Simulation summary

Pt2ZnAl [#225] by DFT-r2SCAN => heat of formation -0.81 eV/atom
Tb2Ni2In(111) [#65], slab: large by DFT-r2SCAN => Cl adsorption energy (r2SCAN) -2.54 eV, E_ads of OH (r2SCAN) -2.03 eV, r²SCAN adsorption energy difference ΔE_Cl − ΔE_OH -0.514 eV